{"formula": "ZrO2 (polar orthorhombic, No. 29) doped with Sr and W on 3.12% and 3.12% of the cation sites respectively", "case": "cell and ions relaxed to zero stress, single Zr30SrWO64 SQS cell", "xc": "DFT-LDA", "remark": "not checked against measurements", "Hill-averaged bulk modulus [GPa]": 212, "Hill-averaged shear modulus [GPa]": 104}
{"formula": "chlorine-covered silicon (001)-2×1 surface with its in-plane lattice parameter changed by +3.0%", "case": "reaction SiCl2(g) + Cl* → SiCl3* (insertion in a surface bond) at a surface Si atom, in-plane supercell area 2.51 nm²", "xc": "transition-state theory on r²SCAN+rVV10", "remark": "not checked against measurements", "log10 of the reaction rate per free site in s⁻¹ from the gas at 1 Torr and 400 °C": 0.6, "log10 of the reaction rate per free site in s⁻¹ from the gas at 1 Torr and 600 °C": 0.8, "log10 of the reaction rate per free site in s⁻¹ from the gas at 1 Torr and 800 °C": 1.0, "log10 of the reaction rate per free site in s⁻¹ from the gas at 1 Torr and 1000 °C": 1.2, "log10 of the surface reaction rate constant in s⁻¹, starting from the adsorbed state, at 400 °C": 9.6, "log10 of the surface reaction rate constant in s⁻¹, starting from the adsorbed state, at 600 °C": 10.0}
{"formula": "HfCp(NMe2)3 adsorbed on Mo(110), with half a layer of O in threefold hollows (2×1)", "case": "coverage 0.89 per nm², reacted: split into HfC9H17N2 (on Mo and O) and C2H6N (on Mo), 1 Hf-N bond opened", "xc": "rev-vdW-DF2", "remark": "not checked against measurements; other products may be lower", "E_ads for reactive adsorption from the gas phase (negative if exothermic) [eV]": -2.90}
{"formula": "cubic In2O3 (Ia-3) doped with 1.9×10²¹ cm⁻³ Nb (6.25% of the In sites)", "case": "neutral impurity under periodic boundary conditions, site surrounded by 6 O, site-symmetry group 2, cell held at the undoped r2SCAN lattice, without spin-orbit coupling", "xc": "HSE06 on r²SCAN geometries", "remark": "not checked against measurements; another form is close in energy, and other methods may prefer it", "mean energy of the minority-spin Nb d level in the conduction band (above the valence band edge) [eV]": 5.69, "bottom of the minority-spin Nb d level in the conduction band (above the valence band edge) [eV]": 5.47, "top of the minority-spin Nb d level in the conduction band (above the valence band edge) [eV]": 5.97, "occupancy of the minority-spin Nb d level in the conduction band [%]": 0.0, "share on Nb of the minority-spin Nb d level in the conduction band [%]": 51}
{"formula": "t-HfO2 (101) slab in vacuum (P42/nmc, 6 cation layers)", "case": "indexed on a 3.6 × 3.6 × 5.2 Å cell, bare, doped with 1 Ta for Hf and 1 N for O per 45 Å² cell, dopants in the outermost cation layer", "xc": "one-shot HSE06 on r²SCAN+rVV10 orbitals and geometries", "remark": "the same calculation in r2SCAN+rVV10 missed its lab check; the doped film is only metastable; the doped film is only metastable with the dopants in the middle", "segregation energy from the film's middle (negative if favorable) [eV per Ta]": -0.494}
{"formula": "second transition state in the aqueous cleavage of the Si-Si bond of SiH2(SiH3)-SiH3 (a cluster model of silicon) by OH⁻", "case": "3 further explicit waters, etchant at 1 mol/L, associative path; at this point: Si-Si breaks", "xc": "ωB97M-V/SMD//B3LYP-D4", "WBI(Si–Si_leaving)": 0.54, "charge of the central Si in Knizia's intrinsic atomic orbital scheme [e]": 0.64, "q_IAO(leaving Si) [e]": -0.02}
{"formula": "the gas-phase dissociative ionization e⁻ + MoFCl2 → MoFCl⁺ + Cl + 2 e⁻", "xc": "B2GP-PLYP-D3(BJ)//ωB97X-D3(BJ)", "remark": "not checked against measurements", "thermochemical threshold Eth(0 K) [eV]": 12.75}
{"formula": "nickel monosilicide (NiSi)", "sg": "#62", "case": "randomly distributed B_Si substitutional defects, 6% of Si sites, equivalent to 3.1 per 100 total lattice sites", "xc": "r²SCAN on PBEsol geometries", "N(EF) [states/(eV atom)]": 0.26}
{"formula": "short-circuited metal-ferroelectric-metal capacitor of P4mm BaTiO3(001) with RuO2-terminated SrRuO3(001) as the metal", "case": "17 cation planes thick, ending in BaO, at -1% biaxial strain, cubic perovskite SrRuO3 strained to fit the film, abrupt single-domain model, at the interface that the polarization points away from", "xc": "r²SCAN+rVV10", "remark": "not checked against measurements", "number of contacts from film Ba to electrode Ru, normalized by interface area [per nm²]": 26.0, "minimum d(Ba–Ru) across the interface (film Ba, electrode Ru) [Å]": 3.44, "mean interfacial bond length between film Ba and electrode Ru [Å]": 3.44, "number of contacts from film Ba to electrode Sr, normalized by interface area [per nm²]": 6.5, "minimum d(Ba–Sr) across the interface (film Ba, electrode Sr) [Å]": 4.03, "mean interfacial bond length between film Ba and electrode Sr [Å]": 4.03}
{"formula": "amorphous oxide with a metal composition of In:Ga:Zn = 5:1:3", "case": "In atom (neighbours O at 2.03, 2.05, 2.14, 2.16 and 2.46 Å; nearest metal Zn at 2.90 Å; 4.42 Å from the defect) at an O vacancy (charge +1; the missing O was bonded to 2 In, 1 Ga and 1 Zn; nearest metals Ga at 1.8 Å, Zn at 2.0 Å, In at 2.5 Å, In at 3.0 Å and Ga at 3.5 Å)", "xc": "r²SCAN", "remark": "not checked against measurements; a learned potential made the glass; this method's Ga and In couplings were 30 to 70% too small in two measured radicals; the isotropic part lacks core polarization; this form is never the stable one in HSE06", "isotropic hyperfine constant A_iso of ¹¹⁵In [MHz]": -25.2, "principal ¹¹⁵In hyperfine coupling constant of least magnitude [MHz]": -24.7, "principal hyperfine parameter Aii of ¹¹⁵In (second largest in magnitude) [MHz]": -25.3, "¹¹⁵In A-tensor principal value (largest by absolute value) [MHz]": -25.7}
{"formula": "a-TiO2 with a surface OH coverage of 4.1 per nm²", "case": "reaction O-H* + MoO2Cl2 → O-MoO2Cl* + HCl at a full inhibitor layer of butanethiol (bound by BuSH + OH* → C4H9S* + H2O; 2.7 per nm²), in-plane cell area 1.46 nm²", "xc": "optB88-vdW//r²SCAN+rVV10", "remark": "not checked against measurements; one patch of a glass that a learned potential made", "ΔE_rxn (separated reactants → adsorbed products) [eV]": -0.59}
{"formula": "hexagonal La2O3", "sg": "P-3m1", "case": "Zr on La's site, net spin 0 μB at charge +1 and 1 μB at charge 0, in a metastable form at charge +1", "xc": "DD-r²SCAN", "ε(0/+1) − Ev [eV]": 5.25, "Ec − ε(0/+1) [eV]": 0.78}
{"formula": "the gas-phase ligand exchange TaCl5 + SiH2I2 → TaCl4I + SiH2ClI", "xc": "ωB97X-D3(BJ)", "entropy of activation at 298 K with respect to the free reactants (singlet channel, 1 bar standard state) [J/(mol K)]": -180.2, "ΔE_ZPE (singlet TS minus separated reactants) [kJ/mol]": 3.0}
{"formula": "aluminum (Al)", "sg": "#225", "case": "substitutional-interstitial Ti-H pair (Ti on the Al site), separated by 1.79 Å, 4 host atoms adjacent to both, 5 Al around H, 108-site supercell", "xc": "RPBE on rescaled r²SCAN geometries", "remark": "not checked against measurements; takes r2SCAN's k-mesh correction, which is too large for this functional", "binding energy of the complex (positive if association is favoured) [eV]": 0.245}
{"formula": "single gas-phase pair of neutral Mg and Pt atoms", "case": "unrestricted formalism, lowest electronic state obtained", "xc": "scalar-relativistic ωB97M-V", "remark": "unlike r2SCAN's", "net number of unpaired spins at a separation of 0.5 Å": 0.00}
{"formula": "Br atom transfer from adsorbed SiBrCH3 to the Si-terminated TaSi2(10-12) surface, leaving SiCH3*", "xc": "RPBE//rev-vdW-DF2", "remark": "not checked against measurements", "reaction energy with each species adsorbed separately [eV]": -0.59}
{"formula": "Hf-alloyed SrTiO3 perovskite with 1 Hf on the Ti sublattice per 4 formula units", "case": "(001) layer lattice-matched to LaNiO3 by in-plane strain, P4 symmetry", "xc": "r²SCAN+rVV10", "remark": "not checked against measurements; for one orientation of the dopants", "⟨Sr–X⟩ bond length [Å]": 2.673, "shortest bond distance involving strontium [Å]": 2.515, "ECoN(Sr)": 10.1, "maximum Sr displacement from the ideal position [Å]": 0.12, "⟨Hf–X⟩ bond length [Å]": 2.042, "shortest bond distance involving hafnium [Å]": 2.020}
{"formula": "nickel monoaluminide (NiAl)", "sg": "#221", "case": "randomly distributed Al_Ni substitutional defects, 24% of Ni sites, equivalent to 11.8 per 100 total lattice sites", "xc": "GGA-PBEsol", "remark": "a cell changed shape, which a film might not allow", "root-mean-square displacement of atoms from their ideal lattice positions [Å]": 0.26, "largest principal strain against the perfect crystal at equal volume (in any cell, uncertain by up to 2 points) [%]": 5.9}
{"formula": "the reaction AlH(hfac)* → AlH* + hfac* on Ir(111)", "case": "hfac: hexafluoroacetylacetonate", "xc": "rev-vdW-DF2", "remark": "this method puts whole depositions too far uphill; a bond is so stretched that an adsorbate may be little more than its pieces", "reaction energy with each species adsorbed separately [eV]": 1.38}
{"formula": "oxidation of the Si–Si bond in the silicon cluster model SiH2(OH)–Si(OH)3 by aqueous peracetic acid", "case": "3 additional explicit water molecules, 1 M etchant, stepwise oxidation", "xc": "ωB97M-V/SMD//B3LYP-D4", "remark": "this method missed its lab check", "effective activation Gibbs energy at 25 °C (maximum rise above the lowest preceding minimum, reactants included) [kJ/mol]": 75.1, "common logarithm of the transition-state theory (TST) rate per bond per second in 1 molar etchant at 25 °C": -0.4, "dilute-limit log k at 25 °C (k = second-order Eyring rate constant per bond in M⁻¹ s⁻¹)": -0.4}
{"formula": "bare RuAl(110)", "case": "surface Ru atom (bonded to H, 6 Al and 4 Ru; level with the adsorbate-free surface's top heavy atom) beside intact adsorbed HfCp(NMe2)3, coverage 1.00 per nm²", "xc": "PBEsol ΔSCF on r²SCAN+rVV10 geometries", "remark": "its lab check passed, but had no case like this; partly dissociated, with a bond stretched by over 18%; at best metastable, as a reacted form is lower", "ΔBE(Ru 3d5/2) vs. the substrate peak [eV]": -0.13}
{"formula": "gaseous InCl3(CO)", "case": "name: carbonyltrichloroindium", "xc": "B2GP-PLYP-D3(BJ)//ωB97X-D3(BJ)", "remark": "not checked against measurements; the ion is at best metastable", "electron affinity (adiabatic) [eV]": 1.98, "VDE of the anion [eV]": 3.02}
{"formula": "Rh2Si", "sg": "#62", "case": "Si-rich by 0.2 at.%", "xc": "PBEsol + dilute-defect thermodynamics", "remark": "the same calculation in r2SCAN missed its lab check on diffusion in compounds; a lower path may exist", "Q_eff (Si vacancy, ∥ c, 300 °C), formation plus migration [eV]": 6.67, "apparent c-axis diffusion activation energy at 300 °C, Rh antisite–vacancy complex mechanism, formation plus migration [eV]": 10.53, "effective activation energy for divacancy-mediated diffusion along the c axis at 300 °C (formation + migration) [eV]": 5.29}
{"formula": "a (111) superlattice of perovskite SrTiO3 and BaTiO3", "case": "2 and 2 cation planes in turn, stress-free, space group Cm", "xc": "r²SCAN+rVV10", "remark": "not checked against measurements", "⟨Sr–X⟩ bond length [Å]": 2.769, "shortest bond distance involving strontium [Å]": 2.678, "ECoN(Sr)": 11.8, "maximum Sr displacement from the ideal position [Å]": 0.11, "⟨Ba–X⟩ bond length [Å]": 2.808, "shortest bond distance involving barium [Å]": 2.753}